First-principles data

OFR2 predicts that silicon telluride (Si₂Te₃) [No. 162] (applied [11̄00]–[112̄0] shear of +2.25%) has a density of states within about 0.2 eV of the Fermi level of 0.370 states/eV per atom.
vdW-DF3-opt1 predicts that Sc2Ag2Cu2InGa [P-4m2] has a density of states within about 0.2 eV of the Fermi level of 0.374 states/eV per atom.
WC predicts that Mo₃Co₄Sn₂ [No. 164] (applied [11̄00]–[0001] shear of +3.38%) has a density of states within about 0.2 eV of the Fermi level of 1.149 states/eV per atom, a spin polarisation near the Fermi level of -29.83 % and a largest spin moment on one atom of 1.339 μB.
HSE12 gives Zr₄GaSi [No. 97] (pressurized to 6 GPa) a density of states within about 0.2 eV of the Fermi level of 0.530 states/eV per atom.
SCAN predicts that NiRh₂Ti₃ [No. 164] (in the NiRh₂Al₃ lattice) has a density of states within about 0.2 eV of the Fermi level of 0.945 states/eV per atom.
HSE06 gives La4Al3Ga [C2/m] a density of states within about 0.2 eV of the Fermi level of 0.396 states/eV per atom, a shear modulus (Hill average) of 36.28 GPa, a Young's modulus (Hill average) of 89.26 GPa, a Poisson's ratio (Hill average) of 0.230, a longitudinal speed of sound in a polycrystal of 4.319 km/s and a transverse speed of sound in a polycrystal of 2.557 km/s.
PBEsol predicts that HfZrCdC [Amm2] (+1.12% shear strain between [100] and [010]) has a density of states within about 0.2 eV of the Fermi level of 0.375 states/eV per atom, an energy relative to the unstrained cell of 0.607 meV/atom and a shear stress of 1.084 GPa.
HSE06 predicts that NiAl4 [I4/m] (-1.2% biaxial strain in the (001) plane) has a density of states within about 0.2 eV of the Fermi level of 0.327 states/eV per atom, an energy relative to the unstrained cell of 2.512 meV/atom and a mean in-plane stress, positive in tension of -2.780 GPa.
optPBE-vdW gives Y₃CoZn₂ [No. 123] (pressurized to 3 GPa) (remark: doubtful: the average over energy may be far from the value at the Fermi level itself, and can even change the other way) a density of states within about 0.2 eV of the Fermi level of 0.766 states/eV per atom.
HSE06 gives ZrMoNi2Si4 [P4mm] a density of states within about 0.2 eV of the Fermi level of 0.360 states/eV per atom.
WC predicts that Ti₂WP₂ [No. 127] (in the Ti₂WB₂ lattice) has a density of states within about 0.2 eV of the Fermi level of 0.537 states/eV per atom.
rSCAN gives GeNbF₆ [No. 225] (remark: doubtful: the average over energy may be far from the value at the Fermi level itself, and can even change the other way) a density of states within about 0.2 eV of the Fermi level of 1.812 states/eV per atom.
PBEsol predicts that AgInSn [No. 12] (ε = +2% along [001], all other strain components zero) has a density of states within about 0.2 eV of the Fermi level of 0.457 states/eV per atom.
optB88-vdW predicts that Nb₂V₂C₃ [No. 12] has a density of states within about 0.2 eV of the Fermi level of 0.538 states/eV per atom.
optB88-vdW gives Sr₄Mg₅La [No. 123] a density of states within about 0.2 eV of the Fermi level of 0.936 states/eV per atom.
r²SCAN predicts that Sc₂Mn₃Ga [No. 166] (pressurized to 5 GPa) has a density of states within about 0.2 eV of the Fermi level of 0.723 states/eV per atom.
PBEsol predicts that Sn₂Cd₂SeTe₃ [No. 12] (in the Sn₂Ge₂SeTe₃ lattice) has a density of states within about 0.2 eV of the Fermi level of 0.147 states/eV per atom.
LDA predicts that Ga2In2Se3Te3 [P2/m] (remark: doubtful: it relaxed to a cell whose proportions differ from the given one's by over 8%) has a density of states within about 0.2 eV of the Fermi level of 0.304 states/eV per atom.
r²SCAN predicts that AuCuFe₂O₄ [No. 187] ((0001) biaxial strain, ε = -1.2%) has a density of states within about 0.2 eV of the Fermi level of 0.237 states/eV per atom, a spin polarisation near the Fermi level of -56.31 %, a largest spin moment on one atom of 4.089 μB, an energy relative to the unstrained cell of 3.064 meV/atom and a mean in-plane stress, positive in tension of -3.070 GPa.
PBEsol gives BaCaPd₂Si₂ [No. 99] (in the BaCaNi₂Si₂ lattice) a density of states within about 0.2 eV of the Fermi level of 0.668 states/eV per atom.
r²SCAN predicts that Co₂Al₃ [No. 164] has a density of states within about 0.2 eV of the Fermi level of 0.756 states/eV per atom, a shear modulus (Hill average) of 89.71 GPa, a Young's modulus (Hill average) of 225.2 GPa, an elastic constant C11 of 269.9 GPa, an elastic constant C12 of 106.1 GPa and an elastic constant C13 of 76.54 GPa.
SOGGA predicts that NbNi₂ [No. 71] (applied [001]–[100] shear of +3.6%) has a density of states within about 0.2 eV of the Fermi level of 0.722 states/eV per atom, a mean Fermi velocity of 3.983 10⁵ m/s, an energy relative to the unstrained cell of 2.708 meV/atom and a shear stress of 1.835 GPa.
r²SCAN predicts that WCo₂Pt [No. 123] (remark: doubtful: the average over energy may be far from the value at the Fermi level itself, and can even change the other way) has a density of states within about 0.2 eV of the Fermi level of 0.808 states/eV per atom.
PBEsol predicts that CrRu2Pt6 [C2/m] (remark: not the ground state) has a density of states within about 0.2 eV of the Fermi level of 1.198 states/eV per atom, a spin polarisation near the Fermi level of 8.92 %, a shear modulus (Hill average) of 104.8 GPa, a Young's modulus (Hill average) of 280.1 GPa, a largest spin moment on one atom of 0.994 μB and a Poisson's ratio (Hill average) of 0.336.